First-principles data

At the LDA level, SrSiO3 [Pna21, No. 33] shows a hole conductivity effective mass (directional harmonic mean) of 5.046 mₑ.